DFT results

## BaIrCu2 [R3m]
DFT-r2SCAN results
reflectance (450 nm): 51 %
reflectance (550 nm): 51 %
reflectance (633 nm): 48 %
reflectance (650 nm): 49 %

## orthorhombic RuRhP [No. 62]
DFT-r2SCAN results
reflectance (450 nm): 50 %
reflectance (550 nm): 49 %
reflectance (633 nm): 46 %
reflectance (650 nm): 46 %

## tetragonal PrZn2Al2 [No. 139]
DFT-r2SCAN results
reflectance (450 nm): 60 %
reflectance (550 nm): 55 %
reflectance (633 nm): 57 %
reflectance (650 nm): 57 %

## InSn4S5 [I4/m]
DFT-r2SCAN results
reflectance (450 nm): 51 %
reflectance (550 nm): 50 %
reflectance (633 nm): 49 %
reflectance (650 nm): 48 %